Calculated properties

## Sc3Se4 (Cmmm, #65)
r2SCAN meta-GGA results
spectral reflectance R(λ) at 450 nm: 32 %
spectral reflectance R(λ) at 550 nm: 28 %
spectral reflectance R(λ) at 633 nm: 21 %
spectral reflectance R(λ) at 650 nm: 19 %

## C7H3NO4Pb (P21/c, #14)
HSE06 hybrid DFT results
calculated energy band gap: 4.09 eV